First-principles data

According to GGA-PBEsol, the (010) surface of NiNbO4 (P2/c) (10.9 Å film) has a work function of 7.36 eV.

According to PBE+D3(BJ), Hf1 S1 Se1 (P3m1) has a formation energy of -1.52 eV per atom.

At the GGA-PBEsol level, the Si_B defect (site 2 of 4) in Al1 B2 N3 (P3m1) (with 6.25% silicon) shows a lattice constant a of 2.752 Å, a lattice constant c of 13.75 Å, a mean distance from the doped site to its 4 nearest neighbours of 1.752 Å and a change in volume per atom of 1.913 %.

According to PBE+D3(BJ), Br substituting for Se (next to 3 Ga) in InGaSe2 (R3m) (under +2% of biaxial strain in the (0001) plane (on the ordered crystal's own axes), 1 in 14) has a lattice constant a of 3.971 Å, a lattice constant c of 24.12 Å, a mean distance from the doped site to its 3 nearest neighbours of 2.729 Å and a change in volume per atom of 0.390 %.